Computed values

Q: What does DFT-r2SCAN give for the Ge-Si pair (Ge_Al–Si_Al) in wurtzite AlN (space group P63mc)?
A: The binding energy for Ge_Al (q = +1) + Si_Al (q = +1) → (Ge_Al-Si_Al) (q = +2) (energy released on pairing) is -0.58 eV, the binding energy for Ge_Al (q = -1) + Si_Al (q = +1) → (Ge_Al-Si_Al) (q = 0) (energy released on pairing) is 0.79 eV and the binding energy for Ge_Al (q = -1) + Si_Al (q = -1) → (Ge_Al-Si_Al) (q = -2) (energy released on pairing) is 1.09 eV.